DFT results

| compound | system | theory | remark | result |
|---|---|---|---|---|
| bare Cu(111) surface | reaction AlMe2(OiPr) → C5H12AlO* + H* (by C-H scission; AlMe2(OiPr) = isopropoxodimethylaluminium) at a full inhibitor layer of butanethiol (bound by BuSH → C4H9S* + ½ H2; 6.1 per nm²), less one molecule per cell,, in-plane cell area 1.48 nm², pressure of the gas 10 Pa | transition-state theory on r2SCAN+rVV10 | not checked against measurements; an unconfirmed saddle; the inhibitors move aside, over an unknown barrier; with estimated vibrations | log10 of the prefactor of the reaction from the adsorbed state in s⁻¹ at 250 °C 13.3; log k (base 10, k in s⁻¹) for the surface reaction from the adsorbed state at 250 °C -0.3 |
| methylated a-SiO2 representing SiOCH, with surface densities of 2.8 nm⁻² for Si-CH3 and 1.4 nm⁻² for OH | reaction [C5H15N2Si]* + Ru(tmm)(CO)3 → [C5H15N2Si]Ru(tmm)(CO)2* + CO (Ru(tmm)(CO)3 = tricarbonyl(trimethylenemethane)ruthenium) at a full inhibitor layer of tris(dimethylamino)(methyl)silane (bound by SiMe(NMe2)3 + H* → SiC5H15N2* + C2H7N; 0.7 per nm²), in-plane cell area 1.45 nm², pressure of the gas 10 Pa | transition-state theory on r2SCAN+rVV10 | not checked against measurements; an unconfirmed saddle; one patch of a glass that a learned potential made; the slab may have a lower form; with estimated vibrations | log10 of the prefactor of the reaction from the adsorbed state in s⁻¹ at 250 °C 13.1; log k (base 10, k in s⁻¹) for the surface reaction from the adsorbed state at 250 °C -6.1 |
| a-Si3N4 with an areal density of 4.3 per nm² for NH2 and 4.3 per nm² for NH | reaction [C5H7O2]* + Ru(EtCp)(dmpd) → dmpd* + [C5H7O2]Ru(EtCp) (Ru(EtCp)(dmpd) = (2,4-dimethylpentadienyl)(ethylcyclopentadienyl)ruthenium) at a full inhibitor layer of acetylacetone (enol) (bound by Hacac + NH2* → C5H7O2* + NH3; 3.4 per nm²), less one molecule per cell,, in-plane cell area 1.16 nm², pressure of the gas 10 Pa | transition-state theory on r2SCAN+rVV10 | not checked against measurements; crowded by its periodic images; from a constrained structure, not a true saddle; its edge-sharing tetrahedra may be unusually reactive; one patch of a glass that a learned potential made; the slab has a lower form; with estimated vibrations | log10 of the prefactor of the reaction from the adsorbed state in s⁻¹ at 250 °C 14.3; log k (base 10, k in s⁻¹) for the surface reaction from the adsorbed state at 250 °C -54.7 |
| clean (100)-oriented TiN surface | reaction [C4H7O]* + MoF6 → F* + [C4H7O]MoF5* at a full inhibitor layer of butanal (bound by butanal → C4H7O* + ½ H2; 5.6 per nm²), less one molecule per cell,, in-plane cell area 1.78 nm², pressure of the gas 10 Pa | transition-state theory on r2SCAN+rVV10 | not checked against measurements; a lower path may exist; from a constrained structure, not a true saddle; the top may be a constrained point on the way into the layer; with estimated vibrations | log10 of the prefactor of the reaction from the adsorbed state in s⁻¹ at 400 °C 14.6; log k (base 10, k in s⁻¹) for the surface reaction from the adsorbed state at 400 °C -7.0 |
| bare W(110) | reaction SiMe(NMe2)3 → C7H20N3Si* + H* (by C-H scission; SiMe(NMe2)3 = tris(dimethylamino)(methyl)silane), 1.13 nm² cell, gas at 10 Pa | transition-state theory on r2SCAN+rVV10 | this method missed its lab check on sticking probabilities; a lower path may exist; with estimated vibrations | log10 of the prefactor of the reaction from the adsorbed state in s⁻¹ at 250 °C 12.4; log k (base 10, k in s⁻¹) for the surface reaction from the adsorbed state at 250 °C 9.2 |
| bare Ru(0001) surface | reaction Hf(NEtMe)4 → Hf(NEtMe)3* + NEtMe* (Hf(NEtMe)4 = tetrakis(ethylmethylamido)hafnium) at a full inhibitor layer of butylphosphonic acid (bound by BuPO3H2 → PC4H10O3* + ½ H2; 5.7 per nm²), in-plane cell area 1.57 nm², pressure of the gas 10 Pa | transition-state theory on r2SCAN+rVV10 | not checked against measurements; a surface atom is drawn up, over an unknown barrier; from a constrained structure, not a true saddle; the reference layer relaxed to a lower form; the top may be a constrained point on the way into the layer; with estimated vibrations | log10 of the prefactor of the reaction from the adsorbed state in s⁻¹ at 250 °C 9.7; log k (base 10, k in s⁻¹) for the surface reaction from the adsorbed state at 250 °C -59.8 |